formula	case	theory	remark	quadrupole coupling C_Q of ¹⁷O [MHz]
InGaZnO<sub>4</sub> with an amorphous structure	O atom (bonded to 1 In and 2 Ga; 3.28 Å from the defect) at an O vacancy (charge +2; the missing O was bonded to 1 Ga and 3 Zn; nearest metals Zn at 2.1 Å, Zn at 2.1 Å, Ga at 2.1 Å, Zn at 2.3 Å and Ga at 3.1 Å)	HSE06 on r²SCAN geometries	such values missed their lab check; a learned potential made the glass	4.21